Calculated properties

According to r²SCAN, a P-on-O substitution (PO) in wurtzite beryllium oxide has a P local moment for q = 0 (PAW sphere) of 0.35 μB.